Simulation summary

When ordered HfSe0.5S0.5Te (space group C2/m) is calculated with PET-MAD-S 1.6 (machine-learned potential) (remark: doubtful: it includes the strain energy of another functional's geometry), the formation energy referenced to the P2/m phases of HfSTe and HfSeTe is 2.392 meV/atom.